{"formula": "low-density a-InGaZnO4 model with ρ = 5.53 g·cm⁻³", "case": "O atom (bonded to 1 In, 1 Ga and 1 Zn; 2.76 Å from the defect) at interstitial H (charge -1; as H on metal; nearest metals Zn at 1.6 Å, Zn at 1.7 Å, In at 2.3 Å, Ga at 3.3 Å and Zn at 3.5 Å)", "xc": "LAK on r2SCAN geometries", "remark": "such values missed their lab check; a learned potential made the glass; usually not the lowest form at this charge", "¹⁷O C_Q [MHz]": 5.38}